First-principles data

The (114) surface plane of As2 Mn1 Pd7 in I4/mmm, No. 139 was studied in r²SCAN, where its surface energy equals 1.26 J/m². The (110) surface plane of Hg2 S1 Te1 in Cm, No. 8 was studied in r²SCAN+rVV10, where its surface energy equals 0.35 J/m². Within r²SCAN, the (100) surface plane of B1 Ni1 Ta4 in P4/mcc, No. 124 (without spin polarization) is found to have a surface energy of 2.88 J/m². The (0001) surface of CuFeO3 in R-3 was studied in r²SCAN+U, where its surface energy equals 1.17 J/m². Within r²SCAN+U, the (01-12) surface of LaFe(BO3)2 in R-3 is found to have a surface energy of 0.86 J/m². Within r²SCAN, the (10-10) surface of Nb2InC MAX phase in P63/mmc is found to have a surface energy of 1.82 J/m². The (001) surface of Mg16Sn8Ge8BiP31 in P1 was studied in r²SCAN (remark: may be polar), where its surface energy equals 0.88 J/m². Within r²SCAN, the (100) surface plane of B19 TiPd in Pmma, No. 51 is found to have a surface energy of 1.76 J/m². The (101) surface of AgZn2InS4 in I-4 was studied in r²SCAN, where its surface energy equals 0.67 J/m². Within r²SCAN, the (131) surface plane of Ga1 Nb1 Si1 in Cmcm, No. 63 is found to have a surface energy of 1.78 J/m². The (110) surface of Ca2ZrO4 in Pbam was studied in r²SCAN, where its surface energy equals 1.27 J/m². Within r²SCAN, the (20-21) surface of ZrTi3 in P63/mmc is found to have a surface energy of 1.97 J/m².